Formula  Symmetry  System  Theory  Result
FeLaBaO₄  I4mm, #107  -  r²SCAN  D(E) averaged from about 0.2 eV below to about 0.2 eV above EF 0.183 states/eV per atom; spin polarization near the Fermi level -68.97 %; largest atomic spin magnetic moment 3.836 μB
Ga₃AlN₃Sb  Cm, #8  -  BEEF-vdW  D(E) averaged from about 0.2 eV below to about 0.2 eV above EF 0.200 states/eV per atom
InGeSb₂  R3̄m, #166  keeping the InSnSb₂ lattice  LAK  D(E) averaged from about 0.2 eV below to about 0.2 eV above EF 0.644 states/eV per atom; average Fermi velocity 8.612 10⁵ m/s
Zn₃Cu₂Ni  P4/mmm, #123  -  WC  D(E) averaged from about 0.2 eV below to about 0.2 eV above EF 0.362 states/eV per atom